First-principles data

| Crystal | Space group | Case | Method | Result |
|---|---|---|---|---|
| BaCuAlSi2 | I-4m2 | +1.6% uniaxial strain along [001] | SevenNet-l3i5 (machine-learned potential) | min. optical phonon freq. at Γ (imag. as negative) 58.92 1/cm |
| ordered SrS0.5Te0.5 | #123 | on the lattice of Ba2STe | PBEsol | min. optical phonon freq. at Γ (imag. as negative) -57.97 1/cm |
| Cu2AlBS4 | #82 | - | PBEsol | min. optical phonon freq. at Γ (imag. as negative) 89.81 1/cm; mean κ_lat (T = 300 K) 7.624 W m-1 K-1; lattice thermal conductivity perpendicular to the c axis at room temperature 7.283 W m-1 K-1; lattice thermal conductivity in the c direction at room temperature 8.306 W m-1 K-1; average lattice thermal conductivity of the isotopically pure crystal at room temperature 7.680 W m-1 K-1 |
| KGdTe2 | #166 | +1.6% uniaxial strain along [0001], other dimensions held | r2SCAN | min. optical phonon freq. at Γ (imag. as negative) 83.40 1/cm |